{"formula": "TaNbN2", "sg": "P-6m2", "xc": "GGA-PBEsol", "a-axis length [Å]": 2.950, "lattice parameter c [Å]": 5.529, "D_calc [g cm⁻³]": 12.03, "mean nearest-neighbour (NN) spacing [Å]": 2.193, "minimum first-shell coordination distance d_min of Ta [Å]": 2.192, "distance from tantalum to the furthest atom in its first coordination sphere [Å]": 2.192}
{"formula": "Zr2Nb3CN4", "sg": "Immm, No. 71", "case": "(001) biaxial strain, ε = -2%", "xc": "GGA-PBE", "a-axis length [Å]": 3.126, "b-axis lattice constant [Å]": 4.390, "lattice parameter c [Å]": 16.37, "D_calc [g cm⁻³]": 7.822, "mean nearest-neighbour (NN) spacing [Å]": 2.196, "minimum first-shell coordination distance d_min of Zr [Å]": 2.196}
{"formula": "AuGaSeTe", "sg": "P3m1, No. 156", "case": "under an applied pressure of 2 GPa", "xc": "GGA-PBE", "a-axis length [Å]": 4.311, "lattice parameter c [Å]": 6.910, "D_calc [g cm⁻³]": 7.066, "mean nearest-neighbour (NN) spacing [Å]": 2.520, "average distance from the Ga site to its 4 nearest neighbors [Å]": 2.657}
{"formula": "wurtzite zinc sulfide", "sg": "P6_3mc, No. 186", "case": "(0001) biaxial strain, ε = +1%", "xc": "r²SCAN", "a-axis length [Å]": 3.841, "lattice parameter c [Å]": 6.208, "D_calc [g cm⁻³]": 4.079, "mean nearest-neighbour (NN) spacing [Å]": 2.341, "minimum first-shell coordination distance d_min of Zn [Å]": 2.341, "distance from zinc to the furthest atom in its first coordination sphere [Å]": 2.346, "measured": "unstrained ZnS (wurtzite 2H, P63mc): density 4.09 g/cm³ (X-ray density); unstrained ZnS (wurtzite, P63mc): a = 3.85, c = 6.29 Å"}